According to DFT (PBEsol), a 2D slab of SnS2 has a lowest optical phonon at the zone centre (negative if imaginary) of 193.1 cm⁻¹. According to DFT-LDA, AlGa2PAs2 (space group No. 156) has a lowest optical phonon at the zone centre (negative if imaginary) of 57.85 cm⁻¹. According to EAM (force field), Ag3Pd3Fe2 (space group No. 99) has a lowest optical phonon at the zone centre (negative if imaginary) of 90.45 cm⁻¹. According to vdW-DF-cx, BiNaS2 (space group No. 166) has a lowest optical phonon at the zone centre (negative if imaginary) of 105.9 cm⁻¹. According to SevenNet-l3i5+D3(BJ) (machine-learned potential), AlY2ScN4 (space group No. 111) has a lowest optical phonon at the zone centre (negative if imaginary) of 125.3 cm⁻¹. At the r2SCAN meta-GGA level, MoW2 (space group No. 69) shows a lowest optical phonon at the zone centre (negative if imaginary) of 121.8 cm⁻¹. At the PET-OMat-S (machine-learned potential) level, VMgSrO4 (space group No. 107) (remark: doubtful: it relaxed to a cell whose proportions differ from the given one's by over 8%) shows a lowest optical phonon at the zone centre (negative if imaginary) of -174.8 cm⁻¹. According to DFT (PBEsol), 2H-SiC (space group No. 186) (-1% (0001) biaxial strain) has a lowest optical phonon at the zone centre (negative if imaginary) of 252.7 cm⁻¹ and a mean electronic relative permittivity of 7.125. Measurements on unstrained SiC (2H, P63mc) find an electronic permittivity of 6.51 (in the basal plane). At the DFT (PBE) level, zinc-blende ZnSe (-3% (001) biaxial strain) shows a lowest optical phonon at the zone centre (negative if imaginary) of 202.2 cm⁻¹. According to DFT (PBE), Ba2HfPbO6 (space group P4/mmm) has a lowest optical phonon at the zone centre (negative if imaginary) of 67.57 cm⁻¹. At the DFT (PBEsol) level, ScBiO2S (space group I4mm) shows a lowest optical phonon at the zone centre (negative if imaginary) of 53.22 cm⁻¹. At the PET-MAD-S 1.6 (machine-learned potential) level, ZrY (space group No. 187) shows a lowest optical phonon at the zone centre (negative if imaginary) of 94.71 cm⁻¹. At the MACE-MPA-0 (machine-learned potential) level, PbZrSr2O6 (space group No. 25) shows a lowest optical phonon at the zone centre (negative if imaginary) of -36.52 cm⁻¹. At the PET-OMat-S (machine-learned potential) level, hcp Al (space group P63/mmc) shows a lowest optical phonon at the zone centre (negative if imaginary) of 123.2 cm⁻¹. According to CHGNet 0.3.0 (machine-learned potential), Ta2O5 (space group No. 65) (uniaxial strain ε = +2% along [010]) has a lowest optical phonon at the zone centre (negative if imaginary) of 19.53 cm⁻¹. According to DFT-LDA, Pb2SSe (space group No. 166) (under 0.5 GPa pressure) has a lowest optical phonon at the zone centre (negative if imaginary) of 42.09 cm⁻¹. At the DFT (PBEsol) level, PtSn3S7Se (space group No. 160) shows a lowest optical phonon at the zone centre (negative if imaginary) of 62.53 cm⁻¹. At the DFT (PBEsol) level, tetragonal Cu2S (uniaxial strain ε = +0.5% along [110]) shows a lowest optical phonon at the zone centre (negative if imaginary) of 53.41 cm⁻¹. At the r2SCAN meta-GGA level, AlScN2 (space group No. 123) (+0.8% (110) biaxial strain) shows a lowest optical phonon at the zone centre (negative if imaginary) of 75.62 cm⁻¹. At the MACE-MPA-0 (machine-learned potential) level, Al4CuPt3 (space group No. 146) shows a lowest optical phonon at the zone centre (negative if imaginary) of 83.47 cm⁻¹. According to MACE-MPA-0 (machine-learned potential), CuCo3Te4 (space group No. 10) has a lowest optical phonon at the zone centre (negative if imaginary) of 44.29 cm⁻¹. At the DFT (PBEsol) level, InPO4 (space group I41/amd) shows a lowest optical phonon at the zone centre (negative if imaginary) of 100.2 cm⁻¹, a mean electronic relative permittivity of 3.475, a long-wavelength refractive index (mean over directions) of 1.864 and a birefringence (extraordinary less ordinary index) of 0.072. Measurements on InPO4 (orthorhombic, Cmcm) find a refractive index of 1.623 (greatest principal value). At the PBE+D3(BJ) level, MoWSe2Te2 (space group No. 187) (-0.5% (0001) biaxial strain) shows a lowest optical phonon at the zone centre (negative if imaginary) of 30.92 cm⁻¹. At the DFT (PBE) level, a sheet of TaSTe (+4% biaxial strain in its plane) shows a lowest optical phonon at the zone centre (negative if imaginary) of 93.59 cm⁻¹.